Calculated properties

Formula; Symmetry; Method; Remark; Result
Sb4GaNAs4; I-4, No. 82; LAK; doubtful: it includes the strain energy of another functional's geometry; formation enthalpy 0.27 eV/atom
Li4OI2; I4/mmm, No. 139; r2SCAN-L; -; computed Eg 4.70 eV